First-principles data

Bi2GeTe4 [R-3m]
functional: GW (G0W0 from r2SCAN)
computed energy band gap: 1.0 eV
lab value: band gap 0.19 eV (trigonal)

Na2H2Se [C2/c]
functional: HSE
computed energy band gap: 4.2 eV

Ba2InAsS5 [Cmc21]
functional: HSE
computed energy band gap: 2.0 eV

inverse spinel Mg2SnO4 [Imma]
functional: GW (G0W0 from r2SCAN)
computed energy band gap: 5.5 eV

Al2SeSCl2 [Cm, No. 8]
functional: HSE
computed energy band gap: 4.5 eV

CrVO4-type InPO4
functional: HSE
computed energy band gap: 4.7 eV
lab value: band gap 3.8 eV

NBrCl [P-1, No. 2]
functional: HSE
computed energy band gap: 3.0 eV

GeTeSe [P1, No. 1]
functional: HSE
computed energy band gap: 0.7 eV

RbPdPS4 [I4/mcm, No. 140]
functional: HSE
computed energy band gap: 2.6 eV

AlTe2 [C2/m]
functional: HSE
computed energy band gap: 0.9 eV

YNi3Si [P4mm]
functional: r²SCAN
computed energy band gap: 0.0 eV

CsRb2Mg2Cl7 [I4/mmm]
functional: HSE
computed energy band gap: 6.1 eV

C18H24N10O12Zn [P-1, No. 2]
functional: HSE
computed energy band gap: 3.9 eV

C2H5N4Cl [P2_1, No. 4]
functional: HSE
computed energy band gap: 5.2 eV

NiRh3Ir12 [P4/mmm, No. 123]
functional: r²SCAN
computed energy band gap: 0.0 eV

Ba6Se3I2 [C2/m, No. 12]
functional: r2SCAN+rVV10
computed energy band gap: 0.0 eV

FrAuBr3 [I4/mmm, No. 139]
functional: r2SCAN+rVV10
computed energy band gap: 0.5 eV

Li2CeP2 [P-3m1, No. 164]
functional: HSE
computed energy band gap: 1.4 eV

Ca2MgSb2 [Cmc2_1, No. 36]
functional: HSE
computed energy band gap: 1.0 eV

WMoTe2Se2 [P3m1, No. 156]
functional: r2SCAN+rVV10
computed energy band gap: 0.7 eV

NaBeCrS3 [Cmcm]
functional: HSE
computed energy band gap: 2.3 eV

CaO [Pm-3m, No. 221]
functional: HSE
computed energy band gap: 4.5 eV
lab value: CaO (Fm-3m): band gap 7.0 eV

Ca2TeBr2 [P-3m1, No. 164]
functional: HSE
computed energy band gap: 3.4 eV

KCu2VSe4 [Ama2, No. 40]
functional: HSE
computed energy band gap: 1.8 eV

CrB2O4 [C2/c, No. 15]
functional: r2SCAN+U
computed energy band gap: 1.5 eV

BaAgZn2 [Cmcm]
functional: r²SCAN
computed energy band gap: 0.0 eV

YTiIrO6 [C2/c]
functional: HSE
computed energy band gap: 1.6 eV

AgPbF6 [P-1, No. 2]
functional: HSE
computed energy band gap: 2.8 eV

CaSbF5 [C2/c]
functional: r²SCAN
computed energy band gap: 4.9 eV

Ba2MgIn2P4 [C2/m, No. 12]
functional: HSE
computed energy band gap: 1.1 eV

C13H11BrO2 [P2_1, No. 4]
functional: HSE
computed energy band gap: 2.9 eV

Ba8As5Te [I-4, No. 82]
functional: r2SCAN+rVV10
computed energy band gap: 0.0 eV